Calculated properties

Compound, Space group, Functional, Remark, Formation energy referenced to the I4/mmm phases of ZrPt8 and ZrNi8 [meV atom⁻¹]
intermetallic ZrNiPt7, Fmm2, N12, doubtful: it includes the strain energy of another functional's geometry, -22.58